First-principles data

* Pd8SnBi2 (Immm): DFT-r2SCAN electrons per atom (filled shells, Pd 4d) 9.4, band centre from the Fermi level (filled shells, Pd 4d) -2.89 eV, electrons per atom (filled shells, Sn 5s) 1.3, band centre from the Fermi level (filled shells, Sn 5s) -8.28 eV, electrons per atom (filled shells, Sn 5p) 2.5, band centre from the Fermi level (filled shells, Sn 5p) -4.23 eV
* BaLa4S5 (C2/m): r2SCAN+rVV10 electrons per atom (filled shells, Ba 5p) 5.9, band centre from the Fermi level (filled shells, Ba 5p) -13.92 eV, electrons per atom (filled shells, La 5d) 2.1, electrons per atom (filled shells, La 4f) 0.2, band centre from the Fermi level (filled shells, La 4f) -2.61 eV, electrons per atom (filled shells, S 3p) 4.7
* PdInSn (Fmmm): DFT-r2SCAN electrons per atom (filled shells, Pd 4d) 9.3, band centre from the Fermi level (filled shells, Pd 4d) -3.55 eV, electrons per atom (filled shells, In 5s) 1.2, band centre from the Fermi level (filled shells, In 5s) -5.17 eV, electrons per atom (filled shells, In 5p) 1.9, band centre from the Fermi level (filled shells, In 5p) -3.74 eV
* SrGa2O4 (P21/c): DFT-r2SCAN electrons per atom (filled shells, Ga 4s) 0.5, band centre from the valence band top (filled shells, Ga 4s) -5.17 eV, electrons per atom (filled shells, Ga 4p) 0.8, band centre from the valence band top (filled shells, Ga 4p) -2.97 eV, electrons per atom (filled shells, O 2p) 5.1, band centre from the valence band top (filled shells, O 2p) -1.84 eV
* Cm(SO<sub>4</sub>)F (No. 62): DFT-r2SCAN electrons per atom (filled shells, Cm 6d) 1.0, band centre from the valence band top (filled shells, Cm 6d) -4.19 eV, electrons per atom (filled shells, Cm 5f) 7.1, band centre from the valence band top (filled shells, Cm 5f) -0.35 eV, electrons per atom (filled shells, S 3p) 1.2, band centre from the valence band top (filled shells, S 3p) -6.61 eV
* Ag<sub>3</sub>Te (No. 221): DFT-r2SCAN electrons per atom (filled shells, Ag 4d) 9.9, band centre from the Fermi level (filled shells, Ag 4d) -4.87 eV, electrons per atom (filled shells, Te 5s) 1.9, band centre from the Fermi level (filled shells, Te 5s) -12.02 eV, electrons per atom (filled shells, Te 5p) 4.7, band centre from the Fermi level (filled shells, Te 5p) -3.91 eV
* RbAu<sub>3</sub>Tl<sub>4</sub> (No. 123): DFT-r2SCAN electrons per atom (filled shells, Tl 6p) 1.7, band centre from the Fermi level (filled shells, Tl 6p) -3.18 eV
* RbFeCrTe3 (P21/m): r2SCAN+rVV10 electrons per atom (filled shells, Te 5s) 1.8, band centre from the Fermi level (filled shells, Te 5s) -11.30 eV, electrons per atom (filled shells, Te 5p) 4.7, band centre from the Fermi level (filled shells, Te 5p) -2.84 eV
* YSc<sub>2</sub>Te (No. 63): r2SCAN+rVV10 electrons per atom (filled shells, Y 4d) 2.3, band centre from the Fermi level (filled shells, Y 4d) -1.40 eV, electrons per atom (filled shells, Sc 3d) 1.9, band centre from the Fermi level (filled shells, Sc 3d) -1.15 eV, electrons per atom (filled shells, Te 5s) 1.6, band centre from the Fermi level (filled shells, Te 5s) -12.79 eV
* Zn2MnS3 (Cc): DFT-r2SCAN electrons per atom (filled shells, Zn 3d) 10, band centre from the valence band top (filled shells, Zn 3d) -6.31 eV, electrons per atom (filled shells, Mn 3d) 5.3, band centre from the valence band top (filled shells, Mn 3d) -2.22 eV, electrons per atom (filled shells, S 3p) 5.2, band centre from the valence band top (filled shells, S 3p) -2.77 eV
* C<sub>15</sub>H<sub>23</sub>NO<sub>5</sub> (No. 1): r2SCAN+rVV10 electrons per atom (filled shells, C 2p) 2.7, band centre from the valence band top (filled shells, C 2p) -5.29 eV, electrons per atom (filled shells, H 1s) 0.7, band centre from the valence band top (filled shells, H 1s) -5.35 eV, electrons per atom (filled shells, O 2p) 4.4, band centre from the valence band top (filled shells, O 2p) -3.98 eV
* Pd6TeSe (Amm2): DFT-r2SCAN electrons per atom (filled shells, Se 4p) 4.2, band centre from the Fermi level (filled shells, Se 4p) -5.22 eV
* C<sub>18</sub>H<sub>14</sub>N<sub>2</sub>O<sub>2</sub> (No. 2): r2SCAN+rVV10 electrons per atom (filled shells, N 2p) 3.5, band centre from the valence band top (filled shells, N 2p) -6.11 eV
* C<sub>14</sub>H<sub>30</sub>CuN<sub>8</sub>O<sub>2</sub>S<sub>2</sub> (No. 2): r2SCAN+rVV10 electrons per atom (filled shells, Cu 3d) 9.4, band centre from the valence band top (filled shells, Cu 3d) -2.71 eV, electrons per atom (filled shells, C 2p) 2.7, band centre from the valence band top (filled shells, C 2p) -6.14 eV, electrons per atom (filled shells, O 2p) 4.6, band centre from the valence band top (filled shells, O 2p) -4.38 eV
* CaInGa<sub>3</sub> (No. 31): DFT-r2SCAN electrons per atom (filled shells, Ga 4p) 2.2, band centre from the Fermi level (filled shells, Ga 4p) -3.13 eV
* Ni<sub>2</sub>IrPdSi<sub>2</sub> (No. 99): DFT-r2SCAN electrons per atom (filled shells, Si 3p) 2.9, band centre from the Fermi level (filled shells, Si 3p) -4.82 eV
* C8H9CoNO6 (P-1, no. 2): r2SCAN+rVV10 electrons per atom (filled shells, C 2p) 2.4, band centre from the valence band top (filled shells, C 2p) -5.82 eV, electrons per atom (filled shells, O 2p) 4.8, band centre from the valence band top (filled shells, O 2p) -4.94 eV
* NbRhS<sub>4</sub> (No. 31): r2SCAN+rVV10 electrons per atom (filled shells, Rh 4d) 7.7, band centre from the valence band top (filled shells, Rh 4d) -3.18 eV, electrons per atom (filled shells, Nb 4d) 3.9, electrons per atom (filled shells, S 3p) 4.4, band centre from the valence band top (filled shells, S 3p) -3.14 eV
* RbNiRhS3 (P21/m): DFT-r2SCAN electrons per atom (filled shells, Rb 4p) 6.0, band centre from the valence band top (filled shells, Rb 4p) -11.58 eV, electrons per atom (filled shells, Ni 3d) 8.6, band centre from the valence band top (filled shells, Ni 3d) -2.55 eV, electrons per atom (filled shells, Rh 4d) 7.8, band centre from the valence band top (filled shells, Rh 4d) -3.04 eV
* Fe<sub>2</sub>HfSi (No. 63): DFT-r2SCAN electrons per atom (filled shells, Fe 3d) 6.8, band centre from the Fermi level (filled shells, Fe 3d) -2.40 eV, electrons per atom (filled shells, Hf 5d) 3.2, band centre from the Fermi level (filled shells, Hf 5d) -2.32 eV, electrons per atom (filled shells, Si 3p) 3.2, band centre from the Fermi level (filled shells, Si 3p) -3.91 eV
* BaSn4Bi (Immm): DFT-r2SCAN electrons per atom (filled shells, Ba 5p) 6.0, band centre from the Fermi level (filled shells, Ba 5p) -13.86 eV, electrons per atom (filled shells, Sn 5s) 1.6, band centre from the Fermi level (filled shells, Sn 5s) -6.92 eV, electrons per atom (filled shells, Sn 5p) 2.7, band centre from the Fermi level (filled shells, Sn 5p) -2.56 eV
* LaRuGa (No. 62): DFT-r2SCAN electrons per atom (filled shells, Ga 4s) 1.1, band centre from the Fermi level (filled shells, Ga 4s) -6.52 eV, electrons per atom (filled shells, Ga 4p) 1.9, band centre from the Fermi level (filled shells, Ga 4p) -2.65 eV
* BaNiRhCu (No. 160): DFT-r2SCAN electrons per atom (filled shells, Ba 5p) 6.0, band centre from the Fermi level (filled shells, Ba 5p) -13.59 eV, electrons per atom (filled shells, Ni 3d) 8.9, band centre from the Fermi level (filled shells, Ni 3d) -1.56 eV, electrons per atom (filled shells, Rh 4d) 8.6, band centre from the Fermi level (filled shells, Rh 4d) -2.15 eV
* C<sub>11</sub>H<sub>16</sub>Cl<sub>2</sub>N<sub>2</sub>O<sub>2</sub>Zn (No. 2): r2SCAN+rVV10 electrons per atom (filled shells, C 2p) 2.8, band centre from the valence band top (filled shells, C 2p) -5.40 eV, electrons per atom (filled shells, O 2p) 4.8, band centre from the valence band top (filled shells, O 2p) -4.07 eV, electrons per atom (filled shells, Cl 3p) 5.7, band centre from the valence band top (filled shells, Cl 3p) -1.79 eV